Computed values

We ran PBE on Mg₅S₄F₂ (P-4m2) and found that its magnetic moment per atom is 0.00 μ_B/atom.
We ran r2SCAN on Sr₄Fe₂O₇ (C2/m) and found that its magnetic moment per atom is 0.00 μ_B/atom.